With r2SCAN meta-GGA, we obtain for Ca₃Ir₂Al₂ (space group Pbcm) a theoretical band gap with spin-orbit coupling of 0.00 eV.
Calculations on AuCu3-type NdPt₃ with r2SCAN meta-GGA yield an interband ε2 (0.5 eV) of 14, an interband ε2 (0.75 eV) of 13, an interband ε2 (1 eV) of 8.4, an interband ε2 (1.25 eV) of 5.6, an interband ε2 (1.5 eV) of 11 and an interband ε2 (2 eV) of 22.